{"compound": "ordered In0.2Ga0.4Al0.4N", "space_group": "No. 44", "system": "neutral In on the Ga site (In_Ga), 30-atom supercell, referenced to the pure elements", "method": "PBEsol", "formation energy E_f [eV]": 1.47}
{"compound": "Y5Ir2Pb", "space_group": "No. 69", "system": "neutral Y vacancy (V_Y) (site 2 of 3), supercell of 32 atoms", "method": "r2SCAN", "density of states N(E) averaged over approximately EF ± 0.4 eV [states/eV per atom]": 0.830}